Computed values

When Ag4PtPd3 (C222) is calculated with PET-MAD-S 1.6 (machine-learned potential), the Hill shear modulus is 44.71 GPa, the Hill-averaged Young's modulus is 120.5 GPa, the maximum zone-centre vibrational frequency of the computational cell is 196.3 cm^-1, the enthalpy of mixing ΔH_mix from the I41/amd end members PdAg and PtAg is -7.202 meV/atom, the polycrystalline Poisson's ratio ν (Hill average) is 0.348 and the polycrystalline longitudinal sound velocity is 3.961 km/s.
We ran SevenNet-0 (machine-learned potential) on Mn2HfO6 (P-31m) (remark: not the ground state) and found that its Hill shear modulus is 85.95 GPa, its Hill-averaged Young's modulus is 229.8 GPa, its elastic constant C11 is 360.7 GPa, its elastic constant C12 is 181.9 GPa, its elastic constant C13 is 189.3 GPa and its elastic constant C33 is 280.6 GPa.